At the rVV10 level, ZrTeHI (space group No. 160) shows a compression modulus of 38 GPa.

According to MS-B86bl, CaRh2Sn7 (space group I4/mmm) has a calculated E_gap of 0.00 eV.